{"compound": "GaOSc₃", "space_group": "#221", "system": "(2 1 1) slab", "method": "r2SCAN+rVV10", "surface energy [J/m²]": 1.67}
{"compound": "BaGaGeH", "space_group": "#156", "system": "(11-20) slab", "method": "r2SCAN+rVV10", "surface energy [J/m²]": 0.86}
{"compound": "ThCr2Si2-type Co₂Si₂Sr", "system": "(0 0 1) slab, different cut, spin-unpolarized", "method": "r2SCAN+rVV10", "surface energy [J/m²]": 1.40}
{"compound": "inverse perovskite Ba₃OPb", "space_group": "#221", "system": "(1 1 0) slab, another termination", "method": "r2SCAN+rVV10", "surface energy [J/m²]": 0.95}
{"compound": "CeRhSi₂", "space_group": "#63", "system": "(0 1 0) slab", "method": "r2SCAN+rVV10", "surface energy [J/m²]": 2.08}
{"compound": "B₆Os₈Y₃", "space_group": "#69", "system": "(0 1 0) slab", "method": "r2SCAN+rVV10", "surface energy [J/m²]": 2.58}
{"compound": "AuSc₂", "space_group": "#62", "system": "(0 1 2) slab", "method": "DFT-r2SCAN", "surface energy [J/m²]": 1.55}
{"compound": "Sr2CuO2Br", "space_group": "R-3m", "system": "(0001) surface", "method": "DFT-r2SCAN", "surface energy [J/m²]": 0.52}
{"compound": "LiSn₃", "space_group": "#139", "system": "(1 0 0) slab", "method": "r2SCAN+rVV10", "surface energy [J/m²]": 0.50}
{"compound": "Lu2Ir2Al", "space_group": "Immm", "system": "(112) surface", "method": "DFT-r2SCAN", "surface energy [J/m²]": 1.55}
{"compound": "In₂IrLi", "space_group": "#225", "system": "(1 1 0) slab", "method": "DFT-r2SCAN", "surface energy [J/m²]": 0.98}
{"compound": "B₂CeOs₂", "space_group": "#70", "system": "(0 1 0) slab", "method": "r2SCAN+rVV10", "surface energy [J/m²]": 2.45}
{"compound": "GaIr₂Lu₂", "space_group": "#71", "system": "(0 0 1) slab", "method": "DFT-r2SCAN", "surface energy [J/m²]": 1.37}
{"compound": "B2 AuSc", "system": "(2 2 1) slab", "method": "DFT-r2SCAN", "surface energy [J/m²]": 1.33}
{"compound": "AlSi₃₁", "space_group": "#217", "system": "(3 1 0) slab", "method": "DFT-r2SCAN", "surface energy [J/m²]": 1.58}
{"compound": "CeMg₂Si₂", "space_group": "#123", "system": "(2 1 1) slab", "method": "DFT-r2SCAN", "surface energy [J/m²]": 1.20}
{"compound": "In₂LiRh", "space_group": "#225", "system": "(1 1 1) slab", "method": "DFT-r2SCAN", "surface energy [J/m²]": 0.91}
{"compound": "HfZrOs2", "space_group": "Fm-3m", "system": "(110) surface", "method": "DFT-r2SCAN", "surface energy [J/m²]": 2.67}
{"compound": "In₂LiPt", "space_group": "#225", "system": "(3 3 1) slab", "method": "DFT-r2SCAN", "surface energy [J/m²]": 0.82}
{"compound": "BrS₁₅Zn₁₆", "space_group": "#217", "system": "(1 1 0) slab", "method": "DFT-r2SCAN", "surface energy [J/m²]": 0.48}
{"compound": "AgBa₂ClO₂", "space_group": "#166", "system": "(10-14) slab", "method": "DFT-r2SCAN", "surface energy [J/m²]": 0.41}
{"compound": "BaIn₂Rh", "space_group": "#63", "system": "(1 1 2) slab", "method": "r2SCAN+rVV10", "surface energy [J/m²]": 0.91}
{"compound": "Cu₂HfZn", "space_group": "#225", "system": "(1 1 0) slab", "method": "r2SCAN+rVV10", "surface energy [J/m²]": 2.15}
{"compound": "Au₂ScZr", "space_group": "#6", "system": "(1 1 -1) slab", "method": "DFT-r2SCAN", "surface energy [J/m²]": 1.34}
{"compound": "diamond cubic Si", "system": "(2 1 1) slab", "expt.": "Si (Fd-3m): surface energy 1.23 J/m² ({111} implied)", "method": "DFT-r2SCAN", "surface energy [J/m²]": 1.66}
{"compound": "AlB2-type HfB2", "space_group": "P6/mmm", "system": "(0001) surface", "method": "r2SCAN+rVV10", "surface energy [J/m²]": 4.45}
{"compound": "Si₃₁Ti", "space_group": "#217", "system": "(2 1 1) slab", "method": "DFT-r2SCAN", "surface energy [J/m²]": 1.45}
{"compound": "CsCl-type OsZr", "system": "(1 1 1) slab", "method": "DFT-r2SCAN", "surface energy [J/m²]": 2.90}
{"compound": "Ca₂Ir₂Zn", "space_group": "#71", "system": "(0 0 1) slab", "method": "DFT-r2SCAN", "surface energy [J/m²]": 0.89}
{"compound": "AuGeSc", "space_group": "#186", "system": "(10-12) slab, another termination", "method": "DFT-r2SCAN", "surface energy [J/m²]": 1.27}
{"compound": "Sr2AgO2Cl", "space_group": "R-3m", "system": "(0001) surface", "method": "r2SCAN+rVV10", "surface energy [J/m²]": 0.70}
{"compound": "BiSi₃₁", "space_group": "#217", "system": "(3 2 1) slab", "method": "DFT-r2SCAN", "surface energy [J/m²]": 1.48}